reaction Ni(iPr-dad)* → Ni* + iPr-dad* on Ni-terminated δ-Ni2Si(100) (axes b < a < c), iPr-dad: 1,4-diisopropyl-1,4-diazabutadiene by rev-vdW-DF2 (remark: an earlier saddle may be higher) → nickel-carbon distance in the activated complex (bond being broken) 2.92 Å, rigid-slab imaginary frequency at the first-order saddle point, given as a positive number 41 cm⁻¹, net QTAIM charge on the adsorbate in the transition state -0.38 e, ΔZPE‡ (forward) 0.02 eV